DFT results

Task: estimate the transition-state theory on optB88-vdW//r2SCAN+rVV10 result for the reaction O-H* + Si(nPr)(OMe)3 → O-Si(nPr)(OMe)2* + MeOH (Si(nPr)(OMe)3 = trimethoxy(propyl)silane) on methylated amorphous SiO2 (a model of SiOCH), with 2.8 Si-CH3 and 1.4 OH per nm² (1.45 nm² cell, gas at 10 Pa) (remark: not checked against measurements; one patch of a glass that a learned potential made; the slab may have a lower form).
Answer: decadic logarithm of the rate constant for release of the gaseous product from the surface in s⁻¹ at 250 °C 12.7